Calculated properties

Crystal  Symmetry  Theory  Wavenumber of the lowest-lying optical phonon at the Brillouin zone centre (negative if imaginary) [cm⁻¹]
ReCr8  I4/mmm  PET-OMat-S (machine-learned potential)  136.3